Crystal; Space group; System; Functional; Remark; Result
tetragonal TaGeSi; No. 107; +2% uniaxial deformation along [110], cell otherwise fixed; r²SCAN; -; "density of states at the Fermi level 0.267 states/eV per atom; mean Fermi velocity 8.338 10⁵ m/s; energy relative to the unstrained cell 7.325 meV/atom; uniaxial stress, positive in tension 7.431 GPa"
cubic PbRuO3 (lead ruthenium oxide); No. 221; -; r²SCAN; -; "density of states at the Fermi level 0.261 states/eV per atom; spin polarisation near the Fermi level -55.43 %; largest spin moment on one atom 1.179 μB"
zinc blende Sn0.5Ge0.5; -; under 1.5 GPa; LDA; -; density of states at the Fermi level 0.025 states/eV per atom
PbRu2NbO6; P4/mmm; -; rVV10; -; "density of states at the Fermi level 0.752 states/eV per atom; spin polarisation near the Fermi level -22.22 %; largest spin moment on one atom 0.181 μB"
rutile platinum(IV) oxide; No. 136; -; LDA; -; density of states at the Fermi level 0.543 states/eV per atom
rhombohedral Cd-In compound CdIn; No. 166; -; RPBE; -; "density of states at the Fermi level 0.425 states/eV per atom; mean Fermi velocity 15.56 10⁵ m/s"
Rb2VPAs; Immm; at 1.5 GPa; PBEsol; -; "density of states at the Fermi level 0.411 states/eV per atom; spin polarisation near the Fermi level 28.08 %; largest spin moment on one atom 1.742 μB"
rhombohedral SrSc2NbO6 (strontium scandium niobium oxide); No. 155; under 1.5 GPa; PBE; -; density of states at the Fermi level 0.635 states/eV per atom
rhombohedral ordered InP0.5Sb0.5; No. 160; using the In2PAs cell parameters; r²SCAN; -; density of states at the Fermi level 0.007 states/eV per atom
cubic Mg-Ag-In compound MgAg2In; No. 225; -; r²SCAN; -; "density of states at the Fermi level 0.196 states/eV per atom; mean Fermi velocity 14.65 10⁵ m/s"
PtZnSb2; P-3m1; -; LDA; -; "density of states at the Fermi level 0.399 states/eV per atom; mean Fermi velocity 6.178 10⁵ m/s"
Ta2NbP3; P-62m; at 4 GPa; PBE; -; density of states at the Fermi level 0.369 states/eV per atom
orthorhombic InCuSe (indium copper selenide); No. 67; -; PBE; -; density of states at the Fermi level 0.194 states/eV per atom
Mg6LaPd; Amm2; at 1.5 GPa; PBE; doubtful; density of states at the Fermi level 0.665 states/eV per atom
Zr4In2BO; P-3m1; -; PBEsol; -; density of states at the Fermi level 0.436 states/eV per atom
BaSrW2O6; P4/mmm; on the lattice of BaSrV2O6; PBEsol; -; density of states at the Fermi level 0.274 states/eV per atom
Al2PAs; R-3m; -; revPBE+D3(BJ); -; density of states at the Fermi level 0.292 states/eV per atom
rock salt silver monofluoride; -; -; PBE; -; "density of states at the Fermi level 0.176 states/eV per atom; mean Fermi velocity 1.445 10⁵ m/s"
ReSSe; -; two-dimensional (2D) nanosheet; LDA; -; density of states at the Fermi level 0.508 states/eV per atom
tetragonal WCrO6 (tungsten chromium oxide); No. 123; under 3 GPa; r²SCAN; doubtful; density of states at the Fermi level 0.502 states/eV per atom
cubic CrCoZnSi (chromium cobalt zinc silicide); No. 216; under 6 GPa; PBE; -; "density of states at the Fermi level 0.506 states/eV per atom; mean Fermi velocity 3.121 10⁵ m/s; spin polarisation near the Fermi level 100 %; largest spin moment on one atom 2.199 μB"
orthorhombic barium monogermanide (BaGe); No. 63; [001] axis strained uniaxially by -2%; PBEsol; -; "density of states at the Fermi level 0.391 states/eV per atom; energy relative to the unstrained cell 2.458 meV/atom; uniaxial stress, positive in tension -1.177 GPa"
cubic Ti-Zn compound Ti3Zn; No. 221; -; revPBE; -; "density of states at the Fermi level 1.102 states/eV per atom; mean Fermi velocity 1.763 10⁵ m/s"
monoclinic ordered Ge0.375Sn0.375Si0.25; No. 8; -; PBE; -; density of states at the Fermi level 0.044 states/eV per atom